DFT results

GaCoPt (C2/m) by MACE-MPA-0 (machine-learned potential) → bulk modulus 175 GPa
Cu2La2O5 (Pbam), +2.4% (001) biaxial strain by HSE06 → calculated band gap 0.00 eV
GaAl3In4Zr8 (I4/mmm) by r2SCAN → volume 20.5 Å³/atom
Cr2V5Zr (I4/mmm) by SevenNet-l3i5 (machine-learned potential) → formation energy 0.13 eV/atom
Y6As2Sb3Bi (C2/m) by HSE06 → calculated band gap 0.00 eV
MgZnSn2As4 (Fmm2) by WC (remark: doubtful: it includes the strain energy of another functional's geometry) → energy relative to the I-4 order 7.983 meV/atom
K5H4Cl (R-3m) by PBEsol → formation energy -0.56 eV/atom
Zn3Hg4MgSe8 (P3m1), lattice parameters set to MgHg4Zn3S8 values by HSE06 → calculated smallest direct gap 1.184 eV